aluminium nitride, (0001)-plane biaxial strain: +1% | PBEsol | strain perpendicular to the (0001) plane -0.611 %